Crystal & Symmetry & System & Method & Remark & Result \\
\hline
α-quartz SiO2 & P3_221 & sulfur on the oxygen site neighboring potassium at an interstitial site & DFT-HSE06 & S_O–K_i(+2) is lower with its parts further apart & magnetic moment (q = +2) 1 Bohr magnetons \\
monoclinic HfO2 & P2_1/c & barium on the hafnium site neighboring barium on the hafnium site & DFT-HSE06 & - & magnetic moment (q = 0) 0 Bohr magnetons; magnetic moment (q = -4) 0 Bohr magnetons \\
3C-SiC & F-43m & nitrogen on the carbon site & DFT-HSE06 & - & magnetic moment (q = +1) 0 Bohr magnetons \\
sapphire (Al2O3) & - & calcium on the aluminum site neighboring germanium on the aluminum site & DFT-HSE06 & some electrons of Ca_Al–Ge_Al(-4) may be the host's own & magnetic moment (q = -4) 0 Bohr magnetons \\
C & Fd-3m & tin substitutional neighboring a tin substitutional & DFT-HSE06 & Sn_C–Sn_C(-2) may not be converged & magnetic moment (q = -2) 0 Bohr magnetons \\
GaAs & - & oxygen on the arsenic site neighboring zinc on the gallium site & DFT-HSE06 & - & magnetic moment (q = 0) 0 Bohr magnetons \\
HfZrO4 & Pc & Al on Hf's site next to Mg on Hf's site, an ordered alloy & DFT-HSE06 & the host may rearrange around Al_Hf–Mg_Hf(+1); a lower state of Al_Hf–Mg_Hf(+1) may be missing & magnetic moment (q = +1) 2 Bohr magnetons \\
InGaZnO4 & P2/m & magnesium on the zinc site neighboring tin on the gallium site, ordered alloy & DFT-HSE06 & - & magnetic moment (q = +1) 0 Bohr magnetons \\
monoclinic ZrO2 & P21/c & La on Zr's site next to interstitial F & DFT-HSE06 & - & magnetic moment (q = -2) 0 Bohr magnetons \\
Si & - & boron substitutional neighboring a carbon substitutional & DFT-HSE06 & - & magnetic moment (q = -1) 0 Bohr magnetons \\
2H-MoS2 & - & carbon on the sulfur site neighboring selenium on the sulfur site & DFT-HSE06 & C_S–Se_S(-2) has its parts in two layers & magnetic moment (q = -2) 0 Bohr magnetons \\
GaN & - & germanium on the gallium site neighboring oxygen on the nitrogen site & DFT-HSE06 & - & magnetic moment (q = +2) 0 Bohr magnetons; magnetic moment (q = 0) 0 Bohr magnetons \\
ZnO & - & indium on the zinc site neighboring magnesium on the zinc site & DFT-HSE06 & - & magnetic moment (q = +1) 0 Bohr magnetons \\
rutile GeO2 & P42/mnm & vacancy of O next to a vacancy of O & DFT-HSE06 & - & magnetic moment (q = +2) 0 Bohr magnetons; magnetic moment (q = +1) 1 Bohr magnetons; magnetic moment (q = 0) 0 Bohr magnetons \\
CuAu-I ordered InGaAs2 & P-4m2 & Te on As's site, an ordered alloy & DFT-HSE06 & - & magnetic moment (q = +1) 0 Bohr magnetons \\
bixbyite Sc2O3 & - & nitrogen on the oxygen site neighboring an oxygen vacancy defect & DFT-HSE06 & N_O–v_O(+6) may not be converged & magnetic moment (q = +6) 1 Bohr magnetons \\
β-Si3N4 & P6_3/m & magnesium on the silicon site neighboring magnesium on the silicon site & DFT-HSE06 & Mg_Si–Mg_Si(-4) may not be converged & magnetic moment (q = -4) 0 Bohr magnetons \\
cubic In2O3 & - & molybdenum on the indium site neighboring fluorine at an interstitial site & DFT-HSE06 & Mo_In–F_i(+2) is lower with its parts further apart & magnetic moment (q = +2) 0 Bohr magnetons \\
cubic BAs & F-43m & silicon on the arsenic site neighboring an arsenic vacancy defect & DFT-HSE06 & Si_As–v_As(-2) can rearrange into a lower defect; another spin is within 0.1 eV & magnetic moment (q = -2) 0 Bohr magnetons \\